compound & symmetry & functional & heat of formation [eV/atom] \\
\hline
Li2CaNb4O8 & P2/m & r²SCAN & -2.73 \\